Computed values

Q: What does r²SCAN give for the (10-11) facet of LiYGa4 [P-6m2, no. 187] (terminated by half a layer of Li, with Ga beneath)?
A: The mean surface energy is 1.12 J/m² and the mean tensile surface stress averaged over directions is 1.1 N/m.

As measured, Ho (P63/mmc) has a work function of 3.2 eV.
Task: estimate the r²SCAN result for the (10-11) facet of hcp holmium (Ho-terminated, with Ho beneath).
Answer: work function 3.17 eV

Task: estimate the r2SCAN+rVV10 result for a neutral sulfur-site vacancy in Ge2SeS [Pmc2_1, no. 26] (S-rich growth conditions).
Answer: formation energy 2.54 eV

Q: What does r2SCAN+U give for Ni2InSbO6 [R3, no. 146]?
A: The nearest neighbours (Sb–O) is 1.98 Å, the nearest neighbours (Ni–O) is 2.03 Å and the nearest neighbours (In–O) is 2.10 Å.

Task: estimate the r2SCAN with HSE06 band edges result for a silicon atom occupying an aluminum lattice site in Al2(CN2)3 [R-3c, no. 167] (assuming phase equilibrium with the bulk decomposition products).
Answer: formation energy with Fermi level in mid gap 1.75 eV

Task: estimate the HSE06 result for a lithium atom occupying a magnesium lattice site in Ca2Mg2GeSi [P4mm, no. 99].
Answer: transition level above valence band (0/-1) 0.01 eV and transition level below conduction band (0/-1) 0.48 eV

Q: What does r²SCAN give for the hydrogen–oxygen complex (H_{i}–O_{i}) in c-silicon?
A: The metastable transition level above valence band (+1/0) is 0.64 eV and the metastable transition level above valence band (0/-1) is 0.32 eV.

Task: estimate the r2SCAN with HSE06 band edges result for an oxygen-site vacancy in DyBi2O4I [P4/mmm, no. 123].
Answer: unpaired electrons (charge +2) 0.00, unpaired electrons (charge +1) 1 and unpaired electrons (charge 0) 0.00

Q: What does r²SCAN give for the (101) facet of Dy2Ni2Al [Immm, no. 71] (Al-terminated, with Dy beneath)?
A: The work function is 3.78 eV.

Task: estimate the HSE06 result for the (210) facet of cubic perovskite potassium nickel trifluoride (KF-terminated, with NiF2 beneath, from the bulk band edges).
Answer: ionization potential 6.96 eV

Task: estimate the HSE06 result for a cesium-site vacancy in CsDyS4 [P4/nbm, no. 125] (remark: 4f levels left out).
Answer: transition level above valence band (0/-1) 0.08 eV and transition level below conduction band (0/-1) 1.91 eV

Task: estimate the r²SCAN result for the (100) facet of TiNbC2 [P4/mmm, no. 123] (terminated by half a layer of NbC, with TiC beneath).
Answer: outer atoms move out from slab middle (Nb) -0.24 Å and outer atoms move out from slab middle (C) -0.13 Å

Task: estimate the r²SCAN result for In3AlN4 [Cm].
Answer: nearest neighbours (Al–N) 1.91 Å and nearest neighbours (In–N) 2.11 Å

Task: estimate the r²SCAN result for Sm3DyHo4 [Pmn2_1, no. 31].
Answer: net moment without 4f moments 4.62 μB per formula unit, magnetisation without 4f moments 0.20 T and spin polarisation at Fermi level percent without 4f moments 7

Task: estimate the r²SCAN result for the (20-1) facet of Sr2Ca(BO3)2 [C2/m, no. 12] (O-terminated, with B beneath, from the bulk band edges).
Answer: electron affinity 0.86 eV

Q: What does r2SCAN with HSE06 band edges give for a hydrogen interstitial in TiSnO4 [Cm, no. 8] (remark: further charges may be stable)?
A: The transition level above valence band (+1/0) is 3.17 eV and the transition level below conduction band (+1/0) is 0.50 eV.

Q: What does HSE06 give for an oxygen-site vacancy in Hf2ON2 [P1, no. 1] (at (0.56, 0.03, 0.78), Wyckoff 1a) (remark: further charges may be stable)?
A: The transition level above valence band (+2/+1) is 1.69 eV, the transition level below conduction band (+2/+1) is 1.47 eV, the transition level above valence band (+1/0) is 2.14 eV and the transition level below conduction band (+1/0) is 1.02 eV.

Task: estimate the r2SCAN+rVV10 result for NiSe2Cl [C2/m].
Answer: layer thickness between outermost nuclei 4.72 Å, layer spacing in the crystal 6.06 Å and shortest contact between layers 3.29 Å

Task: estimate the HSE06 result for a nitrogen atom occupying a sulfur lattice site in Cd4Se3S [Pmn2_1, no. 31] (remark: further charges may be stable).
Answer: transition level above valence band (0/-1) 0.34 eV and transition level below conduction band (0/-1) 1.38 eV

Task: estimate the r²SCAN result for the (131) surface of CoPd5 [Cmmm] (ending in CoPd5 over CoPd5).
Answer: tensile surface stress averaged over directions 2.1 N/m

Task: estimate the r2SCAN+rVV10 result for a self-localized electron in Ga7Se10 [R32, no. 155] (remark: no self-trapped carrier was found).
Answer: trapping energy 0.00 eV

Task: estimate the r²SCAN result for the (010) facet of Sr3Ga3N5 [P-1, no. 2] (N-terminated, with Sr beneath, from the bulk band edges).
Answer: electron affinity 1.48 eV

Task: estimate the r2SCAN+U result for AgFe2Mo3O12 [P-1, no. 2].
Answer: magnetic moment 0.00 μB/atom

Q: What does HSE06 give for AlCl2F [Immm, no. 71]?
A: The theoretical layer band gap is 6.94 eV.

Task: estimate the HSE06 result for a disordered solid solution of ZnSiAs0.75P1.25 [I-42d, no. 122].
Answer: theoretical band gap with spin-orbit coupling 1.79 eV and theoretical gap bowing 0.36 eV

Q: What does r²SCAN give for the (100) facet of kyanite-type Al2GeO5 (terminated by O (out of AlO2), with AlO (out of AlO2) and O beneath)?
A: The filled surface states above valence top is 0.59 eV and the tensile surface stress averaged over directions is -0.6 N/m.

Task: estimate the r²SCAN result for the (001) facet of GeV4Se8 [I-4m2, no. 119] (terminated by 4 Se, with 2 V beneath).
Answer: tensile surface stress averaged over directions 0.9 N/m

Q: What does r2SCAN with HSE06 band edges give for Br vacancy in Ba2(BO3)Br [P-3m1] (in the growth that favours it most)?
A: The formation energy with Fermi level in mid gap is -0.34 eV.

Task: estimate the HSE06 result for the (20-1) surface of VF4 [P21/c] (ending in F over F, F, V and F, from the bulk band edges).
Answer: ionization potential 10.43 eV

Q: What does r2SCAN with HSE06 band edges give for a nitrogen atom occupying a sulfur lattice site in chalcopyrite silver aluminum sulfide (growth conditions giving the lowest defect formation energy) (remark: further charges may be stable)?
A: The formation energy with Fermi level at valence band top (charge +2) is 3.07 eV, the formation energy with Fermi level at valence band top (charge +1) is 3.45 eV, the formation energy with Fermi level at valence band top (charge 0) is 2.66 eV and the formation energy with Fermi level at valence band top (charge -1) is 3.62 eV.

Q: What does r²SCAN give for hole self-trapping in Ba2Bi2O5 [P2_1/c, no. 14]?
A: The trapping energy is 0.38 eV, the level above valence band is 1.05 eV and the distortion energy is 0.67 eV.

Q: What does r²SCAN give for the (20-21) facet of ScRu6P4 [P-6m2, no. 187] (P-terminated, with Ru beneath and, on the other side, P-terminated, with 2 P beneath)?
A: The mean surface energy is 2.01 J/m² and the mean tensile surface stress averaged over directions is 2.4 N/m.